## BeLiAs (100) surface in P4/nmm, tetragonal, 11.2 Å thick film
DFT-PBE results
electron affinity (EA): 2.93 eV

## Ga2CS in R3m, rhombohedral, sulfur-site selenium, 1 of 7 replaced
PET-OMAD-S+D3(BJ) (machine-learned potential) results
energy of substitution: 0.73 eV

## Mg2SiGeAs4 in I-4
DFT-PBEsol results
bulk elastic modulus: 60 GPa

## cubic lanthanum oxide fluoride (110) surface in F-43m, cubic, 8.2 Å thick film
DFT-PBE results
specific surface energy: 0.63 J/m2

## HfTa2Ge2Si4 in C222, (001) surface, 20.1 Å film
optB86b-vdW results
remark: doubtful: it includes the strain energy of another functional's geometry
specific surface energy: 2.74 J/m2

## ordered Sn0.25Si0.25Ge0.5 in R3m, rhombohedral, tin-site indium, 1 of 7 replaced
rev-vdW-DF2 results
energy of substitution: 0.31 eV

## W3TaSe8 in Pmm2, orthorhombic, neutral vacancy on the selenium sublattice (site 3 of 4), supercell size: 24 atoms
optB88-vdW results
remark: doubtful
electronic density of states near the Fermi level (within about 0.4 eV): 0.310 states/eV per atom

## InGaAs2 in Amm2, Hg substituting for Ga (site 1 of 2), 1 in 8
DFT-PBE results
calculated energy gap between occupied and unoccupied states: 0.000 eV

## ordered Si2.5Ge0.5C2 in Cm, monoclinic
DFT-PBEsol results
electronic density of states near the Fermi level (within about 0.4 eV): 0.084 states/eV per atom

## Cu2CoTi (110) surface in Pmmm, orthorhombic, 6.5 Å thick film
DFT-PBE results
net spin moment: 0.24 μB/atom

## NiCoSi4 in R-3m, rhombohedral
revPBE results
electronic density of states near the Fermi level (within about 0.4 eV): 0.217 states/eV per atom

## Ti2Mo3 in C2/m
RPBE results
remark: doubtful: it includes the strain energy of another functional's geometry
enthalpy of formation: -0.04 eV atom⁻¹

## BiSbSeTe2 in C2/m, monoclinic, two-dimensional crystal, 2-layer slab
r²SCAN+rVV10 results
electron affinity (EA): 4.45 eV

## Ga4In2PAs5 in Pm, monoclinic, indium-site titanium (next to 2 As and 2 P), 1 of 4 replaced
DFT-PBEsol results
remark: doubtful: it includes the strain energy of another functional's geometry
energy of substitution: 0.18 eV

## skutterudite-type NiSb3
WC results
electronic density of states near the Fermi level (within about 0.4 eV): 0.517 states/eV per atom

## Ge2Sn3SiN8 in Pm
DFT-PBEsol results
calculated bandgap energy: 1.00 eV

## BiLiI4 (110) surface in Imma, orthorhombic, 9.4 Å thick film
DFT-HSE06 results
remark: doubtful: differences from other cells or methods may come from unequal k-meshes, smearings or other settings
calculated minimum direct energy gap: 2.677 eV

## TiGe2O6 (001) surface in C2, monoclinic, 5.8 Å thick film
DFT-PBEsol results
⟨dNN⟩: 1.721 Å
z_max − z_min of the slab's atomic positions: 2.881 Å
minimum distance between any two atoms: 1.690 Å

## Hf4ZrS10 in C2/m
SevenNet-0+D3(BJ) (machine-learned potential) results
bulk elastic modulus: 45 GPa

## Ni2Pt2Co in Imm2, orthorhombic
PET-OMat-S (machine-learned potential) results
V/N: 13.0 Å³ per atom

## NbVTa2O10 in Amm2, orthorhombic
DFT-PBE results
remark: doubtful
hole effective mass mh* harmonically averaged over directions: 2.903 m_e

## Na3YCl6 (sodium yttrium chloride) in R-3, rhombohedral, (11-20) facet, 10.5 Å thick film
DFT-r2SCAN results
remark: doubtful: it includes the strain energy of another functional's geometry
specific surface energy: 0.33 J/m2

## cubic tantalum(IV) carbide (001) surface, 6.7 Å thick film
DFT (LDA) results
electronic density of states near the Fermi level (within about 0.2 eV): 0.342 states/eV per atom

## In2Bi2As3Br3 in Cm, monoclinic
PET-OMAD-S+D3(BJ) (machine-learned potential) results
enthalpy of formation: -0.38 eV atom⁻¹

## Mg2AuCd in Fm-3m, (110) surface, 9.4 Å film
WC results
electronic density of states near the Fermi level (within about 0.2 eV): 0.329 states/eV per atom

## wurtzite InAs in P63mc
PBE+D3(BJ) results
remark: doubtful: it includes the strain energy of another functional's geometry
enthalpy of formation: -0.17 eV atom⁻¹
experiment: InAs (F-43m): formation enthalpy = -58.6 kJ/mol (298 K)

## tetragonal hafnium(IV) oxide (100) surface, 5.4 Å thick film
PW91 results
ionisation energy: 4.62 eV

## TaSTe (001) surface in I-4m2, tetragonal, 15.7 Å thick film
DFT-r2SCAN results
remark: doubtful: it includes the strain energy of another functional's geometry
specific surface energy: 0.26 J/m2

## CdNa2Cl4 in Pbam, orthorhombic, neutral vacancy on the sodium sublattice, supercell size: 28 atoms
DFT-PBEsol results
mean outward NN displacement Δr around the defect: 0.083 Å
largest host-atom relaxation distance: 0.294 Å

## PbSn4SeTe4 in I4mm, (110) surface, 9.6 Å film
DFT-r2SCAN results
electron affinity (EA): 3.81 eV

## Mg5Cd3S5Se3 in Cm, monoclinic
DFT-PBE results
remark: doubtful
hole effective mass mh* harmonically averaged over directions: 0.599 m_e

## Ta3Hf2C5 in R-3m, rhombohedral, carbon-site nitrogen (site 2 of 3), dopant: N, 6.67%
DFT-PBEsol results
electronic density of states near the Fermi level (within about 0.4 eV): 0.258 states/eV per atom